Within LDA, platinum nickel silicide (PtNiSi2) (Pmc21) (+2% (010) biaxial strain, out-of-plane dimension fixed) is found to have a density of states N(E) averaged over approximately EF ± 0.2 eV of 0.242 states/eV per atom, a strain energy of 13.79 meV per atom and a half-trace of the in-plane stress tensor (compression negative) of 8.122 GPa.